Simulation summary

MoPd12 in Im-3, (001) surface plane, film 7.3 angstroms in thickness by TM -> calculated electronic band gap 0.00 eV
PbSnTe2 in Pmma, Pb_Te (q = 0) (next to 4 Pb and 2 Sn), 32 atoms/cell by r²SCAN -> avg. 1NN radial relaxation around the defect (+ outward, − inward) -0.076 Å, largest host-atom relaxation distance 0.104 Å
AsCdCs2H in P21/m, (100) surface plane, film 7.2 angstroms in thickness by GGA-PBEsol -> conduction band minimum below the vacuum level 0.89 eV
L12 Pd3V, Lu_Pd, 1-in-24 replacement by r²SCAN -> near-Fermi-level density of states (DOS, window half-width ≈ 0.4 eV) 0.784 states/eV per atom, electron spin polarization in an energy window around EF 63.87 %, total magnetic moment per cell 15.35 μ_B, maximum site-projected spin moment 1.994 μ_B
Pd12W in Im-3, C_i (q = 0), 26-atom host supercell, W-rich regime by MACE-MPA-0 (machine-learned potential) -> E_form 0.99 eV
BrCaO in C2/m, atomically thin sheet, number of layers: 2 by r2SCAN+D3(BJ) -> harmonic mean of the directional hole effective masses 0.867 mₑ
Sn2Te in P21/m by rVV10 -> unit-cell edge length a 4.811 Å, b-axis lattice constant 4.503 Å, c lattice constant 10.76 Å, ρ 5.333 g/cm3, mean nearest-neighbor separation 2.873 Å, average distance d_avg from Sn to the 4 nearest atoms 2.890 Å
CdMgO4Zn2 in R3m, Bi_Cd, 1-in-4 replacement by r²SCAN -> unit-cell edge length a 3.288 Å, c lattice constant 33.55 Å, avg. dopant–NN distance (4 neighbors) 2.243 Å, relative variation of the volume per atom 1.667 %
Al4CoNi2Pt in P4mm, (110) surface plane, film 8.1 angstroms in thickness by GGA-PBEsol -> surface formation energy 1.75 J/m2
CdF8SiZn in Cm by r²SCAN (remark: doubtful: the cell and its end members may not have kept one structure) -> mixing energy relative to Zn2SiF8 and Cd2SiF8 in the C2/m structure 8.914 meV per atom
CsCl-type RuTi, (110) surface plane, film 12.9 angstroms in thickness by LDA -> near-Fermi-level density of states (DOS, window half-width ≈ 0.2 eV) 0.633 states/eV per atom
Ca2SnO4 in Pbam, Cd substituting for Sn, 1 in 4 by WC (remark: doubtful: the moment doesn't fit the electron count, so bands are partly filled on this k-mesh) -> total magnetic moment per cell 1.507 μ_B, maximum site-projected spin moment 0.217 μ_B
Ge3N8Si2Sn in C2/m, V_Ge (q = 0) (4-fold site), 28 atoms/cell by r²SCAN -> total magnetic moment per cell 4 μ_B, maximum site-projected spin moment 0.724 μ_B
AuNi2Zn in Pmmn by HSE (remark: doubtful: it includes the strain energy of another functional's geometry) -> formation energy -0.04 eV atom⁻¹
MgNiO3 in Pnma, (001) surface plane, film 7.3 angstroms in thickness by r²SCAN -> conduction band minimum below the vacuum level 6.20 eV
Ag3Sn in P63/mmc by rev-vdW-DF2 (remark: doubtful: it includes the strain energy of another functional's geometry) -> formation energy -0.03 eV atom⁻¹ [experimental value: Ag3Sn (Pmmn): formation enthalpy = -16.8 kJ/mol (298 K)]